Computed values

monoclinic LaCo3O6 (C2/m) by r2SCAN+U → average Bader charge of La 2.24 e, average Bader charge of Co 1.48 e, average Bader charge of O -1.11 e
orthorhombic BaSrFe4O8 (Cmc21) by r2SCAN+U → average Bader charge of Ba 1.61 e, average Bader charge of Sr 1.68 e, average Bader charge of Fe 1.76 e, average Bader charge of O -1.29 e
triclinic K4PaO5 (P-1) by r2SCAN → average Bader charge of K 0.83 e, average Bader charge of Pa 2.86 e, average Bader charge of O -1.23 e
monoclinic CuMnBr5 (C2/c) by r2SCAN+U+rVV10 → average Bader charge of Cu 0.80 e, average Bader charge of Mn 1.42 e, average Bader charge of Br -0.44 e
La2Y3Pt4 (P21/c) by r2SCAN → average Bader charge of La 1.47 e, average Bader charge of Y 1.65 e, average Bader charge of Pt -1.97 e
GdPtAl (Pnma) by r2SCAN → average Bader charge of Gd 1.54 e, average Bader charge of Pt -3.00 e, average Bader charge of Al 1.47 e
monoclinic Sc4As2PS (P2/m) by r2SCAN → average Bader charge of Sc 1.69 e, average Bader charge of As -1.71 e, average Bader charge of P -1.82 e, average Bader charge of S -1.50 e
BaSr3Np2N6 (C2/m) by r2SCAN → average Bader charge of Ba 1.33 e, average Bader charge of Sr 1.43 e, average Bader charge of Np 2.17 e, average Bader charge of N -1.66 e
rhombohedral Y8Bi3Te4Se (R-3m) by r2SCAN+rVV10 → average Bader charge of Y 1.67 e, average Bader charge of Bi -1.79 e, average Bader charge of Te -1.56 e, average Bader charge of Se -1.74 e
monoclinic Eu2Cu(SO4)2(OH)4 (P21/c) by r2SCAN+U → average Bader charge of Eu 2.20 e, average Bader charge of Cu 1.26 e, average Bader charge of H 0.60 e, average Bader charge of S 4.08 e, average Bader charge of O -1.35 e
cubic Zr4Sb3 (I-43d) by r2SCAN → average Bader charge of Zr 1.18 e, average Bader charge of Sb -1.57 e
Y2Ni4RhSi3 (P-4m2) by r2SCAN → average Bader charge of Y 1.76 e, average Bader charge of Ni -0.65 e, average Bader charge of Rh -0.68 e, average Bader charge of Si -0.08 e
hexagonal TaRhGe (P-6m2) by r2SCAN → average Bader charge of Ta 1.23 e, average Bader charge of Rh -0.91 e, average Bader charge of Ge -0.32 e
triclinic C26H40O2 (P-1) by r2SCAN+rVV10 → average Bader charge of C 0.08 e, average Bader charge of H 0.01 e, average Bader charge of O -1.16 e
rhombohedral La4Ir2Br (R-3m) by r2SCAN+rVV10 → average Bader charge of La 1.24 e, average Bader charge of Ir -2.05 e, average Bader charge of Br -0.85 e
orthorhombic La2In2Sn (Cmcm) by r2SCAN → average Bader charge of La 1.37 e, average Bader charge of In -0.72 e, average Bader charge of Sn -1.31 e
cubic Cu(NH3)Cl (I213) by r2SCAN+rVV10 → average Bader charge of Cu 0.52 e, average Bader charge of N -1.17 e, average Bader charge of H 0.44 e, average Bader charge of Cl -0.66 e
hexagonal BaAg2Zn3 (P6/mmm) by r2SCAN → average Bader charge of Ba 1.19 e, average Bader charge of Ag -0.47 e, average Bader charge of Zn -0.09 e
tetragonal BaCuAuP (P4/nmm) by r2SCAN → average Bader charge of Ba 1.30 e, average Bader charge of Cu 0.25 e, average Bader charge of Au -0.43 e, average Bader charge of P -1.11 e
Th2Mn2Ge2C (C2/m) by r2SCAN → average Bader charge of Th 1.78 e, average Bader charge of Mn 0.49 e, average Bader charge of Ge -1.35 e, average Bader charge of C -1.85 e
triclinic C45H27EuO6 (P1) by r2SCAN+rVV10 → average Bader charge of Eu 2.07 e, average Bader charge of H 0.05 e, average Bader charge of C 0.09 e, average Bader charge of O -1.27 e
monoclinic Ni3Cu (C2/m) by r2SCAN → average Bader charge of Ni -0.01 e, average Bader charge of Cu 0.03 e
rhombohedral KRuF6 (R-3m) by r2SCAN → average Bader charge of K 0.93 e, average Bader charge of Ru 2.54 e, average Bader charge of F -0.58 e
orthorhombic Sc2ZrFeCu2Al3 (Amm2) by r2SCAN → average Bader charge of Sc 1.52 e, average Bader charge of Zr 1.36 e, average Bader charge of Fe -2.57 e, average Bader charge of Cu -2.05 e, average Bader charge of Al 0.76 e